r²SCAN+rVV10 run on Sn2GeSi in P-4m2 finished: formation energy = 0.10 eV/atom
DFT-r2SCAN run on ScAlSi2O7 in C2 finished: formation energy = -3.27 eV/atom
DFT-PBEsol run on SnSi11 in P3m1 finished: formation energy = 0.07 eV/atom
DFT-PBE run on Mn5HgTe6 in P3m1 finished: formation energy = -0.08 eV/atom